manganese(II) telluride (MnTe) (#36), +2.4% (100) biaxial strain, out-of-plane dimension fixed by r²SCAN => net magnetic moment 0.00 μB/atom
D022 Pd₃V, sheared by +4.5% between the [100] and [001] axes by r²SCAN+rVV10 => net magnetic moment 0.31 μB/atom
TaNiO₄ (#22), at the lattice parameters of FeTaO₄ by r²SCAN+rVV10 => net magnetic moment 0.00 μB/atom
MnLa₂Ba (#160) by GGA-PBEsol => net magnetic moment 0.33 μB/atom